Simulation summary

Ti$_{2}$MoIn(111) slab (#225) / r2SCAN / work function φ 4.02 eV
Mg$_{7}$In$_{8}$SnSe$_{16}$S$_{4}$ (#156) / HSE06+D3 / V/N 24.3 A^3/atom